PET-OMAD-S (machine-learned potential) run on PdNi3Sn2Si2 (Pm), -0.5% biaxial strain in the (001) plane finished: volume = 15 Å³/atom
MACE-MPA-0 (machine-learned potential) run on BaPbHf2O6 (P4/mmm) finished: shear modulus (Hill average) = 90.06 GPa, Young's modulus (Hill average) = 229.3 GPa, elastic constant C11 = 308.9 GPa, elastic constant C12 = 101.7 GPa, elastic constant C13 = 96.05 GPa, elastic constant C33 = 309.0 GPa
DFT (PBE) run on SrAgOF (P4/nmm), at 8 GPa finished: volume = 15 Å³/atom
SCAN run on SnSi4Ge5 (Imm2) finished: computed smallest direct gap = 0.467 eV
DFT-LDA run on YNi4B (P6/mmm), +3.6% biaxial strain in the (10-10) plane finished: density of states within about 0.4 eV of the Fermi level = 0.586 states/eV per atom, energy relative to the unstrained cell = 31.29 meV/atom, mean in-plane stress, positive in tension = 11.35 GPa
DFT (PBE) run on AgCo3 (Pmmm), on the lattice of FeCo3 finished: magnetic moment = 1.2 μB/atom
DFT (PBEsol) run on TiMoN (I41md), +2.4% uniaxial strain along [100], other dimensions held finished: density of states within about 0.2 eV of the Fermi level = 0.837 states/eV per atom, energy relative to the unstrained cell = 9.067 meV/atom, uniaxial stress, positive in tension = 9.992 GPa
r2SCAN meta-GGA run on Ti2W2CN (I-4m2) finished: volume = 13 Å³/atom